At the PBEsol level, tetragonal Ca3Sc2O6 (I4/mmm) (remark: without LO-TO splitting) shows a highest zone-center phonon of 713 cm-1.
According to PBEsol+DMFT, monoclinic Fe3Cu5 (P2/m) (at 8 GPa) has a largest lasting moment of a d shell in the paramagnet of 2.151 μB and a largest instantaneous moment of a d shell of 2.485 μB.
At the r²SCAN-L level, rhombohedral MgGe2 (R-3m) shows a density of states within about 0.2 eV of the Fermi level of 0.250 states/eV per atom and a mean Fermi velocity of 7.217 10⁵ m/s.
According to r²SCAN, cubic Be6CdHgSe8 (F-43m) has a volume of 20.0 Å³/atom.
According to r²SCAN, Cr3Ir13 (Amm2) has a magnetic moment of 0.34 μB/atom.
According to HSE06, tetragonal MgTaNi2 (P4/mmm) has a calculated band gap of 0.00 eV.
At the HSE06 level, monoclinic La2RhPdB2N2 (C2) (remark: doubtful: it includes the strain energy of another functional's geometry) shows a formation energy of -1.17 eV/atom.
According to LMBJ, tetragonal MgCdZnSnS4 (I-4) has an electron effective mass of 0.67 m_e.
According to PET-OMat-S (machine-learned potential), monoclinic Ag4CuNiSn2 (Pm) has a shear modulus (Hill average) of 20.92 GPa, a Young's modulus (Hill average) of 57.72 GPa, a Poisson's ratio (Hill average) of 0.380, a longitudinal speed of sound in a polycrystal of 3.401 km/s, a transverse speed of sound in a polycrystal of 1.498 km/s and an elastic Debye temperature of 193.5 K.
At the r²SCAN level, Zr4InGa (C2/m) shows a density of 7.091 g/cm³, a mean distance to the nearest neighbour of 2.982 Å, a lattice constant a of 10.60 Å, a lattice constant b of 3.294 Å, a lattice constant c of 7.943 Å and a β of the conventional cell of 111.9 °.
At the PET-OMat-S (machine-learned potential) level, orthorhombic Y2Nb3FeGe4 (C222) shows a formation energy of -0.51 eV/atom.
According to HSE12, MoSn3S8 (P3m1) has a calculated band gap of 0.00 eV.
At the r²SCAN level, tetragonal Ta8Ru3Cu (P4/mmm) shows a calculated band gap of 0.00 eV.
At the PBEsol level, CeFe2Al3 (P6/mmm) (remark: doubtful) shows a lattice constant a of 5.239 Å, a lattice constant c of 4.030 Å, a density of 5.768 g/cm³ and a mean distance to the nearest neighbour of 2.604 Å.
According to HSE06+D3(BJ), CH4N2O (P4/nmm) has a volume of 8.9 Å³/atom.
According to rSCAN, hexagonal RbIn2TlSe4 (P-6m2) has a calculated band gap of 1.06 eV.